Calculated properties

r²SCAN predicts that a sheet of Ga2TeS (remark: doubtful) has an E$_{vac}$ − E$_{CBM}$ of 3.72 eV. r²SCAN predicts that RhAl$_{3}$ (No. 194) has a cell volume per atom of 15.2 A^3/atom. GGA-PBEsol gives BaSr$_{2}$S$_{3}$ (No. 15) a G$_{VRH}$ of 30.77 GPa, a Young's modulus E in the Hill approximation of 76.69 GPa, a Voigt-Reuss-Hill Poisson ratio ν$_{VRH}$ of 0.246, a speed of sound (longitudinal, polycrystalline) of 4.784 km s⁻¹, a polycrystalline shear wave velocity of 2.776 km s⁻¹ and an elastic Debye temperature θ$_{D}$ of 300.9 K. PET-OMAD-S (machine-learned potential) gives the Ba$_{3}$In$_{2}$Bi$_{4}$(010) surface (No. 12) (9.8 Å thick layer) a surface energy γ of 0.48 J/m2. r²SCAN predicts that the PuRh$_{3}$(111) surface (No. 221) (11.4 Å thick layer) has a surface energy γ of 1.87 J/m2. r²SCAN gives Bi$_{3}$Te$_{2}$Se$_{2}$ (No. 12) a ΔE$_{f}$ of -0.27 eV per atom. PET-OMAD-S (machine-learned potential) predicts that arsenic-site tin in Ba$_{2}$As (No. 139) (1 out of 10) has a substitution energy E$_{sub}$ of 1.05 eV. r²SCAN predicts that a neutral tantalum vacancy in TiTaNbCo$_{9}$ (No. 99) (48-atom host supercell, chemical potentials taken from the elemental phases) (remark: doubtful: it includes the strain energy of another functional's geometry) has an E$_{form}$ of 0.86 eV. RS-DDH predicts that weissbergite (TlSbS2) (P-1) has a calculated maximum gap around the Fermi energy of 1.495 eV and a calculated electronic gap between occupied and empty levels of 1.495 eV. Experimentally, it has a band gap of 1.67 eV (direct). GGA-PBEsol predicts that Fe$_{3}$Co$_{2}$Ni$_{3}$ (No. 99) has a polycrystalline shear wave velocity of 2.769 km s⁻¹ and an elastic Debye temperature θ$_{D}$ of 420.9 K. r²SCAN predicts that the (11-20) surface of CoNiCuAl2 (P3m1) (7.8 Å film) has a vacuum work function of 4.66 eV. rVV10 gives a neutral sulfur self-interstitial in Hf$_{3}$ZrS$_{6}$Se$_{2}$ (No. 6) (24-atom host supercell, chemical potentials taken from the elemental phases) an E$_{form}$ of 1.14 eV. r2SCAN+rVV10 gives Sr$_{2}$Pb$_{4}$I$_{5}$Br$_{7}$ (No. 6) an incompressibility of 15 GPa. r²SCAN gives Ga$_{2}$Al$_{3}$As$_{5}$ (No. 8) a calculated E$_{gap}$ of 1.79 eV. GGA-PBEsol predicts that Au$_{4}$CuGa (No. 65) has a cell volume per atom of 15.7 A^3/atom. rMS-RPBEl gives a sheet of ZrTaSn2Se8 (P2/m) (1 layer) a DOS within ~0.2 eV of E$_{F}$ of 0.159 states/eV per atom. GGA-PBEsol gives tin-site antimony in Ag$_{3}$In$_{4}$Sn (No. 156) (1 out of 4) (remark: doubtful) a substitution energy E$_{sub}$ of 0.24 eV. LDA predicts that the Zr$_{4}$Cu$_{3}$(101) surface (No. 139) (12.7 Å thick layer) has a DOS within ~0.2 eV of E$_{F}$ of 0.860 states/eV per atom. LDA gives the Pt$_{4}$Ni(110) surface (No. 87) (4.3 Å thick layer) (remark: doubtful) a vacuum work function of 5.77 eV. r²SCAN predicts that indium-site vanadium in TiAl3-type Pd$_{3}$In (No. 139) (1 out of 8) (remark: doubtful) has a net spin magnetization integrated over the cell of 2.001 μB. MVS predicts that a neutral zirconium-on-titanium antisite defect (site 3 of 3) in Zr$_{2}$Ti$_{3}$NbN$_{6}$ (No. 6) (24-atom supercell) has a DOS within ~0.4 eV of E$_{F}$ of 0.369 states/eV per atom. r²SCAN gives platinum-site niobium in Cu3Au-type PtCu$_{3}$ (1 out of 8) a unit cell dimension a of 3.692 Å, a ⟨d⟩ from the doped site to its 12 NNs of 2.623 Å and a per-atom volume change ΔV/V$_{0}$ of 0.753 %. LDA gives the Fe$_{2}$Ir$_{5}$Ni$_{2}$(001) surface (No. 12) (11.1 Å thick layer) (remark: not the ground state; doubtful: it includes the strain energy of another functional's geometry) a surface energy γ of 3.43 J/m2. GGA-PBEsol gives a neutral nitrogen vacancy in Hf$_{3}$SnN$_{2}$ (No. 194) (36-atom supercell) a DOS within ~0.4 eV of E$_{F}$ of 0.330 states/eV per atom. GGA-PBEsol gives a neutral tungsten vacancy (site 3 of 3) in Ta$_{3}$W$_{2}$Mo (No. 65) (36-atom supercell) a DOS within ~0.4 eV of E$_{F}$ of 0.763 states/eV per atom. r²SCAN predicts that calcium-site hafnium in infinite-layer CaCuO$_{2}$ (1 out of 8) has a unit cell dimension a of 3.857 Å, a lattice parameter c of 3.116 Å, a ⟨d⟩ from the doped site to its 8 NNs of 2.261 Å and a per-atom volume change ΔV/V$_{0}$ of -0.313 %. GGA-PBEsol gives the LuAgTe$_{2}$(101) surface (No. 113) (7.7 Å thick layer) a VBM depth below vacuum of 5.33 eV. mBEEF predicts that silicon-site zinc in CrB-type zirconium monosilicide (1 out of 12) (remark: doubtful: it includes the strain energy of another functional's geometry) has a substitution energy E$_{sub}$ of 0.72 eV. GGA-PBEsol predicts that a neutral titanium-on-tungsten antisite defect (site 2 of 2) in W$_{2}$TiSi$_{2}$C$_{5}$ (No. 160) (40-atom supercell) has a DOS within ~0.4 eV of E$_{F}$ of 0.388 states/eV per atom. r²SCAN predicts that the MnFeCoNi(11-20) surface (No. 156) (4.9 Å thick layer) (remark: doubtful) has a vacuum work function of 4.01 eV. PET-MAD-S 1.6 (machine-learned potential) predicts that IrAlF6 (R-3) has a cell volume per atom of 11.3 A^3/atom. GW (G₀W₀@r2SCAN) gives a neutral H interstitial in CsScHgF6 (P312) (27-atom cell) (remark: doubtful) a calculated maximum gap around the Fermi energy of 3.406 eV.